First-principles data

Ge3Si4C3 (space group No. 8), at 16 GPa by DFT-PBEsol -> volume 13 Å³/atom
15R-silicon carbide, applied [11-20]–[1-100] shear of +2.25% by DFT-HSE06 -> theoretical band gap 2.7 eV; vs measured: unstrained SiC (15R, R3m): band gap = 3.0 eV (indirect)
β-GaCo, -1.5% equibiaxial strain in (111) by AM05 -> density of states within about 0.2 eV of the Fermi level 0.678 states/eV per atom, mean Fermi velocity 2.721 10⁵ m/s, energy relative to the unstrained cell 6.668 meV/atom, mean in-plane stress, positive in tension -6.415 GPa
Cd6MgS7 (space group No. 160), +0.75% equibiaxial strain in (0001) by DFT-HSE06 -> strain normal to the (0001) plane -0.655 %